Nd3BeAlS7 (space group P6_3mc) | DFT (r2SCAN) | average volume per atom: 22.1 Å^3/atom